Simulation summary

amorphous In-Ga-Zn-O (In:Ga:Zn = 1:4:1), O atom (bonded to 2 Ga and 1 Zn at 1.84 to 1.95 Å), defect-free, melt-quenched sample 1
functional: DFT (r2SCAN)
remark: such values missed their lab check; a learned potential made the glass
nuclear quadrupole coupling constant C_Q of ¹⁷O: 4.43 MHz
EFG tensor asymmetry: 0.45

amorphous In-Ga-Zn-O (In:Ga:Zn = 3:1:1), O atom (bonded to 4 In; 3.81 Å from the defect) at an O vacancy (charge +2; the missing O was bonded to 2 In, 1 Ga and 1 Zn; nearest metals Zn at 2.1 Å, In at 2.4 Å, Ga at 2.5 Å, In at 2.7 Å and Zn at 3.3 Å)
functional: DFT (r2SCAN)
remark: such values missed their lab check; a learned potential made the glass; includes a lasting rearrangement of the glass
nuclear quadrupole coupling constant C_Q of ¹⁷O: -2.05 MHz
EFG tensor asymmetry: 0.15

amorphous In-Ga-Zn-O (In:Ga:Zn = 1:2:1), O atom (bonded to 1 In, 2 Ga and 1 Zn at 1.84 to 2.30 Å), defect-free, melt-quenched sample 1
functional: LAK on r²SCAN geometries
remark: such values missed their lab check; a learned potential made the glass; the sign means little, as η is near 1
nuclear quadrupole coupling constant C_Q of ¹⁷O: 3.52 MHz

amorphous In-Ga-Zn-O (In:Ga:Zn = 5:1:3), O atom (bonded to 2 In and 2 Zn; 2.59 Å from the defect) at interstitial H (charge -1; as H on metal; nearest metals In at 1.8 Å, In at 2.1 Å, Zn at 2.3 Å, In at 3.2 Å and In at 3.3 Å)
functional: DFT (r2SCAN)
remark: such values missed their lab check; a learned potential made the glass; usually not the lowest form at this charge; includes a lasting rearrangement of the glass; the sign means little, as η is near 1
nuclear quadrupole coupling constant C_Q of ¹⁷O: -1.26 MHz
EFG tensor asymmetry: 0.99